Simulation summary

DFT (r2SCAN) predicts that NiSbS (nickel antimony sulfide) (space group Pmn2$_1$) has a Fermi-level DOS including spin-orbit effects of 0.46 per eV per atom.